[HISS] ZB gallium(III) arsenide, missing As atom adjacent to As-site Se, overall spin moment 1 μB when the defect charge is -1, 0 μB when it is -2, metastable arrangement when it is -1 (remark: one charge is never the lowest (negative U); the same atoms are lower as another defect; it has rearranged away from the named sites; such values missed their lab check): 0 K emission peak width (FWHM) for capture of a CBM electron by the -1 charge state = 0.19 eV, emission bandwidth at 0 K for hole capture by a center of charge -2 = 0.09 eV
[LAK on r2SCAN geometries] indium gallium oxide (amorphous, 1 In per 1 Ga), In atom (bonded to 6 O at 2.07 to 2.33 Å), quenched structure 7, no defects (remark: such values missed their lab check, which had only other elements; a learned potential made the glass): ¹¹⁵In C_Q = 132 MHz
[DFT (PBEsol)] perovskite cell of 8 SrTiO3 units with co-substitution of 4 Sr by Ca and 4 Ti by Zr, single SQS, zero stress, space group P1, pseudocubic axes with a ≤ b ≤ c (remark: the same calculation in PBEsol on the r2SCAN+rVV10 structure missed its lab check): ε∞ along a = 5.26, electronic dielectric constant ε∞ along b = 5.20, optical permittivity ε∞ along c = 5.19
[hybrid DFT (HSE06)] diamond cubic elemental silicon (space group Fd-3m, cubic), substitutional Ga adjacent to substitutional Au, charge 0, spin 1, about C3v symmetry, nucleus: Si with 3 Si at 2.34 to 2.36 Å and 1 Au at 2.42 Å, 2.42 Å from the atom with the most spin, mean of 3 alike (remark: the ground state is unsure; the isotropic part lacks core polarization): isotropic ²⁹Si hyperfine parameter A_iso = -41.9 MHz, anisotropic ²⁹Si hyperfine constant b (A∥ = a + 2b) = -15.5 MHz
[DFT (PBEsol)] amorphous SiO2 surface with 4.1 OH groups per nm², band of the rock of CH3 bonded to Si (the 2nd highest in wavenumber of 3 such; one mode per cell) at the reacting site after the step O-H* + SiMe3(NEt2) → O-SiMe2(NEt2)* + CH4, in-plane cell area of 1.5 nm² (remark: not checked against measurements; one small patch, and a learned potential made the glass; the product may have lower forms; rough, from few k-points): per-cell infrared absorption intensity summed over x and y in the surface plane = 11 km/mol
[r2SCAN ΔSCF on r2SCAN+rVV10 geometries] bare (110)-oriented surface of rutile-structured SnO2, surface Sn atom (bonded to 5 O, and to F of the adsorbate; 1.4 Å below the adsorbate-free surface's top heavy atom) beside reacted MoF6 (split into F5Mo (on O and Sn) and F (on Sn)), surface coverage 0.78 nm⁻² (remark: its lab check passed, but had no case like this; other products may be lower): XPS chemical shift of Sn 3d5/2 from the substrate component = 0.08 eV, Sn 3d5/2 XPS shift due to initial-state effects, measured from the substrate's own peak = -0.19 eV, final-state term of ΔEB(Sn 3d5/2) relative to the substrate peak = 0.27 eV
[DD-r2SCAN] Si2N2O (space group Cmc21), P on Si's site, net spin 0 μB at charge +1 and 1 μB at charge 0 (remark: one charge is never the lowest (negative U)): mass-weighted displacement ΔQ between charge states +1 and 0 = 3.01 amu^½ Å, peak atomic displacement for the +1/0 charge-state pair = 0.49 Å
[DFT (r2SCAN)] gallium zinc oxide (amorphous, 1 Ga per 2 Zn), O atom (bonded to 3 Ga; 2.68 Å from the defect) at an O vacancy holding one H (charge -1; as H on metal; the missing O was bonded to 1 Ga and 3 Zn; nearest metals Zn at 1.8 Å, Zn at 1.9 Å, Zn at 1.9 Å, Ga at 2.3 Å and Zn at 3.2 Å) (remark: such values missed their lab check; a learned potential made the glass; metals trap two of the electrons, and in HSE06 such forms are almost never as stable as charge +1): oxygen-17 quadrupolar coupling C_Q = 5.64 MHz, EFG tensor asymmetry = 0.24
[PBEsol on HSE06 geometries] sapphire (aluminium oxide), Al-site Zr adjacent to Al-site Ca, q = +1, S = 1/2, approximately C1 symmetry: spin population summed over all Al atoms = -0.01 electrons, spin population summed over all Ca atoms = 0.02 electrons, spin population summed over all O atoms = 0.99 electrons, spin population summed over all Zr atoms = 0.00 electrons
[DD-PBE0 on HSE06 geometries] monoclinic hafnium dioxide, Hf-site Y adjacent to Hf-site Lu, charge -1, spin 1/2, about C1 symmetry, nucleus: O with 3 Hf at 2.05 to 2.16 Å, 2.65 Å from the atom with the most spin (remark: this charge is never the stable one): a_iso(¹⁷O) = -15.2 MHz, ¹⁷O anisotropic hfi parameter (A∥ − a)/2 = -15.3 MHz, e²qQ/h for ¹⁷O = -1.64 MHz, ∫(ρ↑ − ρ↓) dV over the atom's Voronoi cell = 0.089 electrons
[optB88-vdW//rev-vdW-DF2] step Al(N,N'-dimethylacetamidinate)(CH3)2* → Al(CH3)2* + N,N'-dimethylacetamidinate* on Co(0001), Me-amd: N,N'-dimethylacetamidinate (remark: the same calculation in rev-vdW-DF2 missed its lab check; the top lies below the separated reactants or products): reaction barrier measured from the adsorbed reactant = 0.32 eV, ETS relative to the gas-phase reactant = -1.42 eV
[r2SCAN+rVV10] polar Pca2_1 Hf0.5Zr0.5O2(001) slab between the (110) faces of two molybdenum electrodes shorted together, 8 cation planes thick, ordered alloy, bcc Mo strained to fit the film, abrupt single-domain model, polarization counted from cubic fluorite, with Zr in place of all the outermost cations at its top interface, polarized away from the top interface, planes counted from the interface that the polarization points away from (remark: not checked against measurements): layer-resolved density of states at EF for cation layer 1 = 0.076 per eV per cation, layer-resolved density of states at EF for cation layer 2 = 0.0057 per eV per cation, layer-resolved density of states at EF for cation layer 3 = 0.00025 per eV per cation, layer-resolved density of states at EF for cation layer 4 = 2.2e-05 per eV per cation, layer-resolved density of states at EF for cation layer 5 = 4.6e-05 per eV per cation, layer-resolved density of states at EF for cation layer 6 = 0.00058 per eV per cation
[rev-vdW-DF2] the reaction Ir(cod)(Cp)* → Ir(cyclo[CCH2CH2CHCHCH2CH2CH])(Cp)* + H* on Ir(211) precovered with 7.7 CO per nm², 1.82 nm² cell, cod: 1,5-cyclooctadiene: carbon-hydrogen distance in the activated complex (bond being broken) = 1.61 Å, ν_imag of the transition state (magnitude, slab frozen) = 729 cm⁻¹, net Bader charge of the adsorbate at the transition state = 0.48 e, zero-point energy contribution to the forward activation barrier = -0.16 eV
[r2SCAN+rVV10] adsorbate-free GaN(11-20), reaction PH3(g) → PH2* + H* (dissociative adsorption; PH2 goes to the Ga atom and H to the N atom) at two bonded surface atoms (bare Ga and bare N), in-plane supercell area of 1.14 nm² (remark: charges from the smooth valence density): Bader charge on the reacting N atom in the transition state = -1.51 e, Bader charge on the reacting Ga atom in the transition state = 1.49 e, Bader charge on the reacting P atom in the transition state = 0.75 e, Bader charge on the reacting H atom in the transition state = 0.20 e
[HSE06+D3(BJ)] V_O near the interface of amorphous HfO2 deposited on monolayer WSe2, 2.5 Å from interface 1 in a-HfO2, coordinated by 3 Hf (remark: one site in one model): net spin polarization N↑ − N↓ in charge state +1 = 1 Bohr magnetons, shortest Hf···Hf separation across the vacancy, charge state +1 = 3.26 Å, maximum Hirshfeld spin moment on a single atom (Hf), charge state +1 = 0.32 Bohr magnetons
[BEEF-vdW on rev-vdW-DF2 geometries] bare Cu(100), ordered monolayer of the carboxylic acid C12H22O2 (R-COOH → RCOO* + ½ H2, R = undec-10-enyl), 4.51 molecules per nm², 2 per cell (remark: this kind of calculation missed its lab check; such changes were mostly too negative): Φ_coated − Φ_uncoated = -0.23 eV
[HSE06 ΔSCF] amorphous HfO2 on amorphous SiO2, Si atom (bonded to 4 O at 1.59 to 1.70 Å; 2.7 Å from the defect's centre; 1.6 Å into the amorphous SiO2 from the interface) at an O vacancy with added 2 H (charge +4; 0.3 Å into the amorphous HfO2 from the interface) in a stack (remark: atoms' shifts narrowly missed their lab check; one small model of the interface; includes a wider rearrangement of the stack; an unsure alignment; the passivant doesn't stay bonded at the defect; the frozen core made Si's shifts 12% too large in test molecules): ΔBE(Si 2p) vs. the interior mean of defect-free amorphous SiO2 = 2.02 eV
[DD-PBE0 on HSE06 geometries] β-gallia, O-site Cl adjacent to Ga-site Ca, charge +2, spin 1, on the Ga site with 4 O at a mean 1.84 Å and the O site with 3 Ga at a mean 1.91 Å, about C1 symmetry, nucleus: Cl with 2 Ga at 2.36 Å and 1 Ca at 2.60 Å, part of the defect, 3.13 Å from the atom with the most spin: eQV_zz/h for ³⁵Cl = 14.5 MHz, ∫(ρ↑ − ρ↓) dV over the atom's Voronoi cell = 0.007 electrons
[r2SCAN+rVV10] ZnEt2 adsorbed on bare β-Si3N4(10-10), coverage 0.76 per nm², intact (remark: not checked against measurements; at best metastable, as a reacted form is lower in r2SCAN+rVV10): adsorption energy E_ads (negative = exothermic) = -1.69 eV
[HSE06 at r2SCAN's lattice] 4H-carborundum (space group P6_3mc, hexagonal), Si-site Ti adjacent to antisite C on the Si sublattice, 4H polytype, charge -1, C1 symmetry, local vibrational mode: the highest of 5, mostly of atoms other than the defect's C, in a phonon gap (remark: its lab check passed, but had no case like this): harmonic wavenumber for a supercell of 96 lattice sites with single-k-point sampling = 718 cm⁻¹
[harmonic transition-state theory on RPBE//rev-vdW-DF2] the reaction Mo(PF3)6* → Mo(PF3)5* + PF3* on Mo(110) precovered with 6.8 NH per nm², 1.75 nm² cell (remark: only an estimate, as no saddle converged; may be too fast, as any rise to the separated fragments isn't counted): log10(sr) at 300 °C, with sr the reactive sticking coefficient without blocking by the layer = -23.5
[rev-vdW-DF2//r2SCAN+rVV10] clean Ta(110) surface after uptake of 19.6 Cl atoms/nm², surface area of 0.92 nm² per cell (remark: a rebuilt layer, which a real surface needn't reach; r2SCAN+rVV10 missed its lab check on level shifts): vacuum level relative to the Fermi level = 5.05 eV, modification-induced work function change, ΔΦ = 0.12 eV
[PBEsol ΔSCF on HSE06 geometries] amorphous ZrO2 on amorphous Al2O3, O atom (bonded to 3 Zr at 2.00 to 2.21 Å; 4.8 Å from the defect's centre; 2.4 Å into the amorphous ZrO2 from the interface) at interstitial H (charge -1; 4.0 Å into the amorphous ZrO2 from the interface) in a stack (remark: atoms' shifts narrowly missed their lab check; one small model of the interface; includes a wider rearrangement of the stack): ΔBE(O 1s) vs. the interior mean of defect-free amorphous ZrO2 = 0.07 eV, initial-state contribution to the O 1s core-level shift relative to the mean line position inside defect-free amorphous ZrO2 = -0.03 eV, ΔBE(O 1s), final-state component, w.r.t. avg. BE inside defect-free a-ZrO2 = 0.10 eV
[PBEsol on HSE06 geometries] Si(110)/SiO2/HfO2 stack, O vacancy (charge 0; 0.6 Å into the amorphous SiO2 from the SiO2/HfO2 interface nearest the channel's upper face; nearest its centre are Si at 1.5 Å, O at 2.2 Å and Hf at 2.3 Å) in a stack (remark: atoms' shifts narrowly missed their lab check; one small model of the interface): defect-induced Si 2p BE shift in the initial-state approximation (one atom, 1.5 Å from the defect center) = -0.76 eV, defect-induced O 1s BE shift in the initial-state approximation (one atom, 2.2 Å from the defect center) = 0.30 eV, defect-induced Hf 4f BE shift in the initial-state approximation (one atom, 2.3 Å from the defect center) = -0.13 eV, defect-induced Hf 4f BE shift in the initial-state approximation (one atom, 2.4 Å from the defect center) = 0.01 eV, defect-induced O 1s BE shift in the initial-state approximation (one atom, 2.6 Å from the defect center) = -0.23 eV, defect-induced O 1s core-level binding energy shift (initial-state approximation, mean of 2 atoms at 2.7 Å from the defect centre) = -0.38 eV